a-InGaZnO$_{4}$ (low density, 4.75 g/cc), Zn atom (neighbours O at 1.91, 1.92 and 2.08 Å; nearest metal Ga at 2.82 Å; 1.88 Å from the defect) at an O vacancy (charge +1; the missing O was bonded to 1 In, 1 Ga and 1 Zn; nearest metals In at 1.7 Å, Zn at 1.9 Å, Ga at 2.7 Å, Zn at 2.9 Å and Zn at 3.6 Å)
functional: HSE06 on r2SCAN geometries
remark: not checked against measurements; a learned potential made the glass; the isotropic part lacks core polarization; this form is never the stable one in HSE06
isotropic ⁶⁷Zn hyperfine coupling: 220 MHz
principal ⁶⁷Zn hyperfine value (smallest in size): 210 MHz
principal ⁶⁷Zn hyperfine value (middle in size): 212 MHz
principal ⁶⁷Zn hyperfine value (largest in size): 239 MHz